We ran LAK on r2SCAN geometries on a Zn atom (bonded to 5 O; to 4 O without the defect; 3.68 Å from the defect) at an O vacancy holding two H (charge +2; as one H on metal and a hydroxyl; the missing O was bonded to 2 In, 1 Ga and 1 Zn; nearest metals Ga at 1.9 Å, Zn at 2.1 Å, In at 2.3 Å, In at 2.5 Å and Zn at 3.3 Å) in a-InGaZnO<sub>4</sub> model prepared by cooling at 3 K/ps (remark: such values missed their lab check; a learned potential made the glass) and found that its C_Q (e²qQ/h) of ⁶⁷Zn is 32.6 MHz.